Computed values

NbRu2RhAl2 (P4mm, #99), Ag replacing Ru (14-fold site), 1 in 8 | HSEsol | density of states within about 0.4 eV of the Fermi level 0.361 states/eV per atom
In5Ga2As2Sb5 (R3m, #160), neutral missing Sb atom (site 3 of 5), 42-atom cell | DFT (r2SCAN) | density of states within about 0.4 eV of the Fermi level 0.096 states/eV per atom
Sc2SbS (R3m, #160), neutral missing S atom, 28-atom cell | MS1 | density of states within about 0.4 eV of the Fermi level 0.602 states/eV per atom
Sc3C2 (R-3c), Lu substituting for Sc, 1 in 18 | HISS (remark: doubtful: the cells may differ in a second way, such as a distortion that only some of them made, so their differences needn't come from the stated change) | density of states within about 0.4 eV of the Fermi level 0.378 states/eV per atom